compound, system, method, remark, log10 of the uptake rate on Ru(0001) over that on SiOCH (150 °C)
"uncovered Ru(0001) compared with a SiOCH surrogate, methylated amorphous SiO2 carrying 2.8 Si-bound CH3 and 1.4 OH per nm²", "initial uptake of tricarbonyl(trimethylenemethane)ruthenium after the inhibitor 3-hexyne (100 Pa; a layer with a one-molecule gap in each cell wherever it stays), 10 Pa precursor partial pressure", transition-state theory on r²SCAN+rVV10 (no better than guessing on published processes), "this method missed its lab check on sticking probabilities; first steps on ideal surfaces, not a film's selectivity; one patch of a glass that a learned potential made; the slab may have a lower form; this approach missed its lab check on selectivity; uptake on Ru(0001) is rough; uptake on SiOCH may be too low", -1.4